Computed values

Compound & Space group & Case & Theory & Remark & Highest stable defect charge state [e] & q$_{min}$ (lowest stable charge state) [e] \\
\hline
tetragonal BaTiO$_{3}$ & - & Au$_{\mathrm{Ti}}$ center & DD-RSH-CAM & the perfect host is probably unstable at 0 K & 1 & -3 \\
rock salt lead monoselenide & No. 225 & Er on the Pb site & HSE06 & a further charge may be stable; this method missed its lab check & 1 & 0.00 \\